We ran r2SCAN+rVV10 on (1,3-cyclohexadiene)(p-cymene)ruthenium adsorbed on bare Pt(111) (1.07 nm² cell) (remark: crowded by its periodic images; its electronic state is in doubt; the adsorbed molecule has a nearly broken bond) and found that its shortest distance from the molecule's Ru to the surface's Pt is 2.58 Å, its shortest distance from the molecule's C to the surface's Pt is 2.12 Å, its elongation of the molecule's most stretched Ru-C bond on adsorption is 89 % and its net Bader charge of the adsorbed molecule is 0.54 e.